Calculations on SiF2 adsorbed on the α-quartz SiO2 (0001) surface (9.7 geminal silanols nm⁻²) (intact molecule, surface coverage 0.70 nm^-2) with r²SCAN+rVV10 (remark: this method missed its lab check) yield an adsorption energy (negative if bound) of -0.71 eV.